Calculated properties

At the MACE-MPA-0 (machine-learned potential) level, BaPbRu2O6 in Imm2 shows a volume per atom of 13.2 Å³ per atom.
According to PET-OMat-S (machine-learned potential), Sc<sub>2</sub>ZnPb in P4/mmm, #123 has a bulk modulus B of 66 GPa.
At the rev-vdW-DF2 level, LiSbO<sub>2</sub> in P4mm, #99 (uniaxially strained by +0.8% along [110]) shows a volume per atom of 14.6 Å³ per atom.
At the PBEsol level, HfMoN2 in P-6m2 shows an a of 2.978 Å, a lattice parameter c of 5.515 Å, a mass density of 11.86 g/cc, an average nearest-neighbor distance ⟨d<sub>NN</sub>⟩ of 2.180 Å, a minimum first-shell distance around Hf of 2.253 Å and a longest Hf–X distance (X = first-shell neighbor) of 2.253 Å.